{"compound": "rhombohedral TlNdSe2", "space_group": "R-3m", "method": "PBEsol+SOC", "remark": "not the ground state", "magnetic moment [Bohr magnetons per atom]": 0.74}
{"compound": "tetragonal NbTiZrN3", "space_group": "I4mm", "system": "neutral Nb vacancy (V_Nb), periodic cell with 30 atoms", "method": "optB88-vdW", "D(E) averaged from about 0.4 eV below to about 0.4 eV above EF [states/eV per atom]": 0.331}
{"compound": "(100)-oriented monoclinic Zn7Mg2Sr3 surface", "space_group": "C2/m", "system": "9.3 Å thick layer", "method": "SG4", "remark": "doubtful: it includes the strain energy of another functional's geometry", "surface energy per unit area [J m-2]": 0.77}
{"compound": "rhombohedral NbTa2VC4", "space_group": "R3m", "method": "r2SCAN+SOC", "D(E) averaged from about 0.2 eV below to about 0.2 eV above EF [states/eV per atom]": 0.381}
{"compound": "orthorhombic NiCoMn2Ba2P4", "space_group": "C222", "method": "r2SCAN", "bulk elastic modulus [GPa]": 95}
{"compound": "monoclinic PbSnBaTe3", "space_group": "C2/m", "method": "r2SCAN", "average bond length from Pb to its 6 closest atoms [Å]": 3.289, "average bond length from Sn to its 6 closest atoms [Å]": 3.251}
{"compound": "ZrCo2Al", "space_group": "Fm-3m", "system": "(110) surface, 10.6 Å film", "method": "HSE12s", "spin polarisation of the electronic states near the Fermi level [%]": -33.29, "maximum local spin moment [μB]": 1.763}
{"compound": "cubic Ni8N", "space_group": "Fm-3m", "method": "HISS", "calculated energy band gap [eV]": 0.00}
{"compound": "NaTl2CrCl6", "space_group": "P-3m1", "system": "(11-20) surface, 6.9 Å film", "method": "r2SCAN+rVV10", "maximum local spin moment [μB]": 2.801}
{"compound": "monoclinic ZnHgBe2Se4", "space_group": "Cm", "system": "As at the Se position (As_Se) (next to 3 Be and 1 Zn), 12.5% As doping", "method": "r2SCAN-L", "calculated maximum gap around the Fermi energy [eV]": 1.262, "calculated ε(lowest unoccupied) − ε(highest occupied) [eV]": 0.000}
{"compound": "hexagonal Ga3In9SbSe11", "space_group": "P-62m", "system": "dopant pair: middle", "method": "HSE06+D3(BJ)", "calculated maximum gap around the Fermi energy [eV]": 0.339, "calculated ε(lowest unoccupied) − ε(highest occupied) [eV]": 0.339}
{"compound": "Fe4PdNi5", "space_group": "Pmmm", "method": "EAM (force field)", "Hill shear modulus [GPa]": 51.50, "polycrystalline Young's modulus (Hill) [GPa]": 137.9, "ν (Hill average)": 0.338, "polycrystalline P-wave velocity [km/s]": 4.881, "speed of sound (shear waves, polycrystal) [km/s]": 2.412, "θD from the mean sound velocity [K]": 355.2}
{"compound": "orthorhombic IrMo3Ta4", "space_group": "Pmmm", "system": "neutral Ta vacancy (V_Ta) (next to 2 Ir and 6 Mo), 32-atom cell, chemical potentials of the pure elements", "method": "PET-OMat-S (machine-learned potential)", "formation enthalpy [eV]": 4.07}
{"compound": "cubic KAt (potassium astatide)", "space_group": "Fm-3m", "method": "PBEsol", "calculated maximum gap around the Fermi energy [eV]": 2.919, "calculated ε(lowest unoccupied) − ε(highest occupied) [eV]": 2.919}
{"compound": "monoclinic Mn2RaO3", "space_group": "C2/m", "system": "neutral O self-interstitial (O_i), periodic cell with 36 atoms", "method": "r2SCAN", "total spin moment ms of the cell [μB]": 0.000, "maximum local spin moment [μB]": 4.171}
{"compound": "(100)-oriented tetragonal AlGaAg2Y surface", "space_group": "P4/nmm", "system": "6.2 Å thick layer", "method": "PET-OMAD-S (machine-learned potential)", "surface energy per unit area [J m-2]": 1.24}